Simulation summary

According to PET-OMAD-S (machine-learned potential), a (11-20) slab of L11 PtCu [R-3m] (t_film = 6.8 Å) has a surface energy γ of 2.15 J/m^2.